Simulation summary

Cs2BaSrBi2 (P-4m2) was studied in r²SCAN+rVV10, where its mixing enthalpy with respect to P4/nmm CsSrBi and P4/nmm CsBaBi equals 8.132 meV per atom.